{"formula": "PtSeS", "sg": "P2/m, monoclinic", "case": "P2/m configuration, 67% heteroatomic pairs", "xc": "r²SCAN+D3(BJ)", "volume [Å³/atom]": 20.5}
{"formula": "Ti2Co3Ni2Al3", "sg": "P4mm, tetragonal", "case": "at 4 GPa", "xc": "PET-OMat-S (machine-learned potential)", "volume [Å³/atom]": 12.1}
{"formula": "MoPdSi", "sg": "Pnma, orthorhombic", "xc": "MACE-MPA-0 (machine-learned potential)", "remark": "doubtful: it relaxed to a cell whose proportions differ from the given one's by over 8%", "volume [Å³/atom]": 13.9}
{"formula": "CrO", "sg": "P4_2/mmc, tetragonal", "case": "biaxially strained by -1.6% in the (001) plane", "xc": "MACE-MPA-0 (machine-learned potential)", "remark": "doubtful: it relaxed to a cell whose proportions differ from the given one's by over 8%", "volume [Å³/atom]": 12.7}
{"formula": "Hg3S2Se", "sg": "P63mc", "case": "+2% biaxial strain in the (0001) plane", "xc": "r2SCAN", "volume [Å³/atom]": 27.9}
{"formula": "WCo6Al5", "sg": "Cmmm, orthorhombic", "case": "NM calculation", "xc": "PBEsol", "volume [Å³/atom]": 11.6}
{"formula": "ordered Cs0.5K0.5Te0.5Se0.5", "sg": "P3m1, trigonal", "case": "uniaxial strain ∥ [11-20]: -1.2%", "xc": "LDA", "volume [Å³/atom]": 39.5}
{"formula": "ordered PbMg0.5Hg0.5S2", "sg": "Pmm2, orthorhombic", "xc": "r2SCAN", "volume [Å³/atom]": 23.2}